DFT results

Compound  Symmetry  Case  Method  Cell volume per atom [Å³ per atom]
O<sub>12</sub>Sc<sub>6</sub>Ta  R-3  -  HSE03  11
Cs<sub>2</sub>F<sub>4</sub>Sr  I4/mmm  P = 4 GPa  PET-MAD-S 1.6 (machine-learned potential)  22